formula; space group; system; functional; remark; ⁶⁹Ga isotropic hyperfine coupling [MHz]; Ga-69 dipolar hyperfine constant A_dip (A∥ = A_iso + 2A_dip) [MHz]
wurtzite GaN; P63mc; Be on Ga's site next to Fe on Ga's site, charge 0, spin 3, about C1 symmetry, nucleus: Ga with 4 N at 1.93 to 1.95 Å, 5.52 Å from the atom with the most spin; HSE06; "a state with opposed spins is lower; not HSE06's ground state; the isotropic part lacks core polarization"; -16.1; 0.12